First-principles data

TiCl$_4$ on the clean SrO-terminated tetragonal SrTiO$_3$(001) surface, non-dissociative adsorption, θ = 0.83 nm⁻² | r2SCAN+rVV10 (remark: the real surface's reconstruction is left out; a bond of the surface opens) | shortest bond from adsorbate Cl to surface Sr: 2.94 Å | shortest bond from adsorbate Ti to surface O: 1.70 Å | largest change in Ti-Cl bond length on adsorption: 0.182 Å